With HSE06-D3(BJ)//r2SCAN+rVV10, we obtain for the etch step (*Si)3SiF + F2(g) → (*Si)2SiF2 + *SiF (F2 breaking the Si-Si back bond) on Si(111), with one F on each top Si atom (1.15 nm² cell) (remark: not checked against measurements) a reaction energy (from the separated reactants to the product) of -6.49 eV.
With r2SCAN+rVV10, we obtain for pseudomorphic W/MgO(100) with a clean substrate surface (3 atomic layers thick) a work function of 4.39 eV, a shortest distance from the first layer to substrate O of 2.25 Å, a Bader charge per atom of the first layer of -0.11 e, a magnitude of the top layer's Hirshfeld spin moment per atom of 0.00 μB and a top layer's d-band centre relative to the Fermi level of -0.03 eV.
With r2SCAN+rVV10//rev-vdW-DF2, we obtain for Ni(dmap)2 adsorbed on Ni-terminated δ-Ni2Si(100) (axes b < a < c) (dmap: 1-dimethylamino-2-propoxide) (remark: the same calculation in rev-vdW-DF2 missed its lab check) an adsorption energy (negative if bound) of -3.05 eV and a formation energy (against Ni(s), CH4(g), H2O(g), NH3(g) and H2(g)) of 7.78 eV.
Calculations on the dissociation step c-CH(SiCl)CHCHCHCH(ad) → c-C5H5(ad) + SiCl(ad) on the Si-terminated (011) facet of PtSi (axis convention b < a < c) with optB88-vdW//rev-vdW-DF2 (remark: not checked against measurements) yield a reaction energy (each species adsorbed separately) of 0.46 eV.
With ωB97M-V//r2SCAN+rVV10, we obtain for HBr adsorbate on F-modified α-cristobalite SiO2(101) (F: 4.9 nm⁻²) (intact molecule, surface coverage 0.61 nm^-2) (remark: not checked against measurements) an adsorption energy (negative if bound) of -0.23 eV.
Calculations on the (110) APB in silicon carbide [F-43m] (laterally shifted from the ideal geometry, 3% out-of-plane compression, constant-stress work term included, 28 Å between periodic faults) with TASK on r2SCAN geometries (remark: not checked against measurements; a shift away from the gap comes only from the repetition; not converged with the faults' spacing) yield a calculated band gap narrowing of 0.921 eV, a valence band edge relative to the perfect crystal's of 0.961 eV and a conduction band edge relative to the perfect crystal's of 0.040 eV.
With r2SCAN-D4//ωB97X-D3(BJ), we obtain for the gas-phase dissociative electron attachment e⁻ + GaMe(NEt2) → GaMe + NEt2⁻ (remark: not checked against measurements) a thermochemical threshold energy at 0 K of 0.94 eV.
Calculations on gaseous SnMe3(NHtBu) with PBE0-D3(BJ) yield a dipole moment of 0.72 D, a HOMO energy of -6.07 eV, a calculated HOMO-LUMO gap of 5.68 eV, a zero-point energy of 644.8 kJ/mol, a standard entropy at 298 K of 518 J/(mol K) and a harmonic wavenumber of the strongest infrared band of 777 cm-1.
Calculations on CH3F adsorbed on bare CoSi2(111), ending in a Si-Co-Si trilayer (coverage 0.91 per nm², intact) with r2SCAN+rVV10 yield a net Bader charge on the adsorbate of -0.02 e and a work function change on adsorption of -0.32 eV.
With DFT-PBEsol, we obtain for wurtzite Al0.67Sc0.33N with 33.3% Ga on the cation sublattice (relaxed lattice parameters and positions (zero stress), one Sc16Al16Ga16N48 SQS, no configurational averaging) (remark: the same calculation in r2SCAN+rVV10 missed its lab check) an optical permittivity perpendicular to c of 5.80 and an optical permittivity along c of 6.05.
Calculations on P42/nmc tetragonal HfO2, Ca on 3.12% of cation sites, compensating O vacancies on 1.56% of O sites (in-plane cell vectors of the polar phase's (111) plane scaled by -3% biaxial strain, own orientation of lowest energy, one special quasi-random Hf31CaO63 cell) with DFT-PBEsol (remark: not checked against measurements; the tetragonal cell is distorted, and is tetragonal only on average) yield a mean optical permittivity of 4.92.
Calculations on substitutional ruthenium on an tantalum site in a-Ta50C25N25 (avg. over sites) with PBEsol on r2SCAN geometries (remark: not checked against measurements; a learned potential made the glass) yield a substitution energy (against bulk Ru and bulk Ta) of 1.33 eV.
Calculations on the reaction C4H10O3P* + H2O → BuPO3H2 + OH* at a full inhibitor layer of butylphosphonic acid (bound by BuPO3H2 + OH* → PC4H10O3* + H2O; 4.7 per nm²) on amorphous Ta2O5 with 4.7 OH per nm² (1.27 nm² cell, gas at 10 Pa) with transition-state theory on HSE06-D3(BJ)//r2SCAN+rVV10 (remark: r2SCAN+rVV10 missed its lab check on layers' densities and losses; a higher saddle may lie on the way; no saddle was found; one patch of a glass that a learned potential made; the barrier from the intact adsorbed state is unknown; the reference surface relaxed to a lower form; the slab has a lower form) yield a log10 of the reaction probability per collision (250 °C) of -10.5.
With detailed balance with unit sticking on r2SCAN+rVV10//rev-vdW-DF2, we obtain for CH2CHCHCO adsorbed on the Ir(211) surface (remark: the same calculation in rev-vdW-DF2 missed its lab check on binding energies) a log10 of the desorption rate constant in s⁻¹ (200 °C) of -22.8, a log10 of the desorption rate constant in s⁻¹ (300 °C) of -15.6 and a log10 of the desorption rate constant in s⁻¹ (400 °C) of -10.6.
Calculations on D022 NbPd3 [I4/mmm] (r2SCAN structure) with HSE06 + Boltzmann transport with a constant mean free path (remark: not checked against measurements) yield a transverse orbital magnetoresistance Δρ/ρ (averaged over three axes, with field times mean free path at 100 T nm) of 0.31 %, a transverse orbital magnetoresistance Δρ/ρ (averaged over three axes, with field times mean free path at 1000 T nm) of 18 %, a longitudinal orbital magnetoresistance Δρ/ρ (averaged over three axes, with field times mean free path at 100 T nm) of 0.19 % and a longitudinal orbital magnetoresistance Δρ/ρ (averaged over three axes, with field times mean free path at 1000 T nm) of 12 %.
Calculations on the Ge PKA in SiGe [F-43m] (one simulation of a primary knock-on atom with 4 bonds to silicon, 0 K cell of 144 atoms, launched with 13.1 eV roughly 3° off [111] and 68° from head-on toward a bonded neighbor, launch line passing 2.1 Å from the silicon atom 4.1 Å ahead) with r2SCAN molecular dynamics yield a kinetic energy of the struck atom (at 60.86 fs) of 3.71 eV, a kinetic energy of the struck atom (at 89.85 fs) of 2.00 eV, a kinetic energy of the struck atom (at 134.48 fs) of 1.82 eV, a kinetic energy of the struck atom (at 199.07 fs) of 0.01 eV, a kinetic energy of the struck atom (at 298.43 fs) of 0.00 eV and a kinetic energy of the struck atom (at 442.51 fs) of 0.01 eV.